First-principles data

Within r2SCAN, a Ga atom (bonded to 4 O; 3.07 Å from the defect) at interstitial H (charge -1; as a hydroxyl; nearest metals In at 2.6 Å, In at 2.6 Å, Ga at 2.7 Å, Ga at 2.8 Å and In at 2.8 Å) in InGaZnO4 in a low-density amorphous state at 5.24 g/cm³ (remark: not checked against measurements; a learned potential made the glass; metals trap two of the electrons, and in HSE06 such forms are almost never as stable as charge +1; without the cell's charged background, about 0.2 eV higher per unit of positive charge; with the core hole its sign may differ) is found to have an initial-state gallium 1s core-electron binding energy minus its mean value in the film without defects of -0.14 eV and an initial-state gallium 1s core-electron binding energy minus that of the same atom without the defect of -0.30 eV.